First-principles data

O$_4$Se$_2$TeZn$_3$ [P1]
functional: r2SCAN+rVV10
atomic volume: 16.9 Å3/atom